Calculations on amorphous NbN (non-spin-polarized, neighbour cutoff = sum of covalent radii + 0.45 Å) with DFT (r2SCAN) (remark: a learned potential made the glass) yield an average N-Nb bond length, d_N-Nb of 2.19 Å and an average Nb-Nb distance of 3.15 Å.